DFT results

compound; symmetry; method; Debye temperature derived from elastic moduli [K]
scandium oxysulfide; P-3m1; DFT-PBEsol; 629.7